{"compound": "rhombohedral Sr2CuZn", "space_group": "R3m, no. 160", "method": "DFT-PBEsol", "frequency of the lowest Γ-point optical mode (negative values denote imaginary frequencies) [cm-1]": 69.10, "phonon-limited basal-plane resistivity at room temperature [μΩ·cm]": 15.22, "ρ_ph(300 K) along c [μΩ·cm]": 14.82, "electron-phonon interaction constant lambda": 0.227, "mean free path of electrons at room temperature [nm]": 12.03}